RbLiZnTe2 [I-4m2] (constrained to the KLiZnTe2 lattice) was studied in PET-OMAD-S (machine-learned potential), where its elastic constant C44 equals 13.42 GPa, its Poisson's ratio (Hill average) equals 0.268, its longitudinal speed of sound in a polycrystal equals 3.070 km/s, its transverse speed of sound in a polycrystal equals 1.728 km/s and its elastic Debye temperature equals 189.5 K.